{"formula": "Cu2CdGeSe2S2", "sg": "Fmm2", "xc": "HSEsol", "median energy of optical excitations [eV]": 5.127}
{"formula": "BaN3Cl", "sg": "P21/m, monoclinic", "xc": "RS-DDH", "median energy of optical excitations [eV]": 10.98}
{"formula": "MgZn3Cd2S4Se2", "sg": "P1, triclinic", "xc": "SCAN0", "median energy of optical excitations [eV]": 8.084}
{"formula": "Ag2AlBS4", "sg": "C2", "xc": "DSH", "median energy of optical excitations [eV]": 7.592}